According to r2SCAN with HSE06 band edges, Pm on the La site in La<sub>2</sub>SiO<sub>5</sub> (space group C2/c, No. 15) (site 8f at 0.15 0.12 0.83, in the growth that favours it most) has an E<sub>form</sub> (E<sub>F</sub> at midgap) of 0.03 eV.
At the DFT (r2SCAN) level, a neutral Ti monovacancy in V<sub>3</sub>TiN<sub>4</sub> (space group Pm-3m, No. 221) (Ti-rich) shows an unrelaxed formation energy E<sub>f</sub> of 5.06 eV and a net moment change of 0.2 μB.
At the r2SCAN with HSE06 band edges level, Al on the Si site in β-Y<sub>2</sub>Si<sub>2</sub>O<sub>7</sub> shows a no. of unpaired e⁻ (charge 0) of 1 and a no. of unpaired e⁻ (charge -1) of 0.00.
According to r2SCAN with HSE06 band edges, interstitial H in Ga4As3P (space group P-43m) (in the growth that favours it most) has an E<sub>form</sub> (E<sub>F</sub> at midgap) of 2.08 eV.